Calculated properties

Ge2CO6 (C2) by DFT (LDA) => calculated smallest direct gap 4.239 eV
orthorhombic Hg1 In3 Mn1 Tb1 (Cmcm, no. 63) by DFT-PBE => lattice constant a 4.572 Å, lattice constant b 17.01 Å, lattice constant c 7.176 Å
Nb1 Rh1 S4, free-standing 2D crystal by DFT (LDA) => electron affinity 5.8 eV
orthorhombic F7 Fe1 Li2 Pd1 (Imma, no. 74) by PBE+U => volume 13 Å³ per atom